When N on O's site next to a vacancy of Mg in MgO (space group Fm-3m) (charge -2, spin 1/2, about C4v symmetry, nucleus: O with 5 Mg at 1.97 to 2.05 Å, 3.11 Å from the atom with the most spin, mean of 4 alike) is calculated with DFT-HSE06, the local p-channel spin population (PAW-sphere projection) is 0.009 electrons.
We ran transition-state theory on HSE06//r2SCAN+rVV10 on a single Mo adatom on monolayer h-BN (remark: the same calculation in r2SCAN+rVV10 missed its lab check on barriers; the prefactor is assumed, and may be tenfold off; only a scale, as the barrier is under 3 kT) and found that its single-path hopping rate in the most favorable direction at 25 °C is 5.7e+12 s⁻¹, its single-path hopping rate in the most favorable direction at 100 °C is 7.3e+12 s⁻¹, its single-path hopping rate in the most favorable direction at 250 °C is 1e+13 s⁻¹ and its single-path hopping rate in the most favorable direction at 400 °C is 1.4e+13 s⁻¹.
When the fluorine-on-oxygen substitutional defect in InGaZnO4 (amorphous, low density, 4.75 g/cm³) (3-fold O site, pre-defect distances 1.86/1.89 Å to Ga and 2.23 Å to In) is calculated with HISS (remark: a learned potential made the glass; not checked against measurements; one site in one model), the charge-state transition level (+1/-1) under the CBM is -0.18 eV.
We ran DFT-PBEsol on RbHg2 (space group Imma) (r2SCAN structure, axes a < b < c) and found that its Sharvin conductance per unit area through the (111) plane is 0.363 ×10¹⁵ S/m².
We ran binary-encounter-Bethe (BEB) theory on Hartree-Fock orbitals with an ωB97M-V threshold on gaseous Co(CO)(NO)(CNMe) (name: carbonyl(methyl isocyanide)(nitrosyl)cobalt) (remark: not checked against measurements; its ionization threshold is unsure; Hartree-Fock's electronic state may differ from DFT's; spin-contaminated) and found that its total EI cross section (8 eV) is 0.145 Å², its total EI cross section (10 eV) is 0.399 Å², its total EI cross section (12 eV) is 0.781 Å², its total EI cross section (15 eV) is 1.47 Å², its total EI cross section (20 eV) is 3.45 Å² and its total EI cross section (30 eV) is 7.46 Å².
We ran a collision-limit estimate on r2SCAN-D4//PBE0-D3(BJ) on the gas-phase reaction SeCl(OMe) → SeCl + OMe (remark: not checked against measurements) and found that its upper bound on log10(k∞/s⁻¹) at 200 °C is -6.0, its upper bound on log10(k∞/s⁻¹) at 300 °C is -1.9 and its upper bound on log10(k∞/s⁻¹) at 400 °C is 1.0.
We ran HSE06 on r2SCAN geometries on an O atom (bonded to 2 In and 2 Zn; 2.80 Å from the defect) at interstitial H (charge -1; as H on metal; nearest metals Zn at 1.7 Å, In at 2.0 Å, Zn at 3.0 Å, In at 3.0 Å and Zn at 3.5 Å) in amorphous mixed oxide of indium, gallium and zinc in the atomic proportions 2:1:3 (remark: such values missed their lab check; a learned potential made the glass; usually not the lowest form at this charge) and found that its NQCC C_Q for ¹⁷O is 3.28 MHz.
When interstitial Zr in monoclinic ZrO2 (space group P21/c) (charge +1, spin 1/2, about C1 symmetry, nucleus: Zr with 7 O at 2.13 to 2.44 Å and 2 Zr at 2.57 to 2.76 Å, part of the defect and with the most spin) is calculated with r2SCAN on HSE06 geometries (remark: hardly checked against measurements for such a metal; the orbital term is left out, and may be large; the isotropic part lacks core polarization; in a test radical the isotropic part was over 25% off the all-electron value), the axial hyperfine parameter b of ⁹¹Zr (defined by A∥ = a + 2b) is -16.9 MHz.
When a W dopant on an Al site (WAl) in wurtzite AlN (space group P6_3mc, #186) (q = +1, spin state 2S = 2) is calculated with DFT-r2SCAN, the tungsten–nitrogen distance for the 3 closest nitrogen neighbors is 1.98 angstrom, the k_stretch(W–N) for the 3 nearest N atoms is 15.8 eV/Å², the distance between W and its 4th closest N neighbour is 2.07 angstrom and the bond-stretching force constant k between W and its 4th closest N atom is 9.8 eV/Å².
We ran CCSD(T)//ωB97X-D3(BJ) on the gas-phase dissociative ionization e⁻ + GeMe3F → GeMe3⁺ + F + 2 e⁻ (remark: not checked against measurements) and found that its 0 K thermochemical threshold energy is 12.16 eV.
When the reaction NH* → H* + N* on Si-terminated NbSi2(10-12) is calculated with r2SCAN+rVV10//rev-vdW-DF2 (remark: not checked against measurements; the surface itself rearranges), the surface reaction energy ΔE, each adsorbate in its own cell is 0.20 eV.
When the second transition state in the aqueous oxidation of the Si-P bond of SiH2(OH)-PH2 (a cluster model of phosphorus-doped silicon) by HO2⁻ (3 further explicit waters, etchant at 1 mol/L, multistep oxidation; at this point: P-O forms, Si-P breaks, O-O breaks and H transfer) is calculated with B3LYP-D4/C-PCM, the Si-P bond distance (bond to the leaving group) is 2.502 angstrom and the imaginary-mode frequency νi (magnitude) is 436 cm-1.
We ran rev-vdW-DF2 on the reaction Ru(tmm)(CO)* → Ru(CO)* + tmm* on Ru/Si-terminated CsCl-type RuSi(110) (tmm: trimethylenemethane) (remark: this method puts whole depositions too far uphill) and found that its surface reaction energy ΔE, each adsorbate in its own cell is 0.93 eV.
When the aqueous cleavage of the Si-Si bond of SiH2(OH)-SiH2BH3⁻ (a cluster model of boron-doped silicon) by water (pure water, 3 explicit water molecules added, direct reaction, no adduct formed) is calculated with ωB97M-V/SMD//B3LYP-D4 (remark: this method missed its lab check), the electronic energy of the reactant complex relative to the isolated reactants is -34.8 kJ/mol, the electronic energy of the transition state relative to the separated reactants (Si-O forms, Si-Si breaks and 4 H transfers) is 117.5 kJ/mol and the electronic energy ΔE of the product complex referenced to the free reactants is -137.9 kJ/mol.
When an isolated Se⁰–In⁰ atom pair (minimum-energy electronic state among those found) is calculated with scalar-relativistic r2SCAN (remark: the basis may hold a barely bound electron too tightly), the energy separation of the two lowest-lying electronic configurations found at an internuclear distance of 0.4 Å is 0.88 eV.
When the reaction O-H* + HfCl4 → O-HfCl3* + HCl at a full inhibitor layer of aniline (bound by aniline + OH* → C6H6N* + H2O; 4.2 per nm²) on amorphous HfO2 surface bearing 6.7 OH groups per nm² (1.19 nm² supercell) is calculated with r2SCAN+rVV10 (remark: one patch of a glass that a learned potential made), the Bader charge on the reacting H atom in the transition state is 0.52 e, the Bader charge on the reacting Hf atom in the transition state is 2.54 e and the Bader charge on the reacting Cl atom in the transition state is -0.63 e.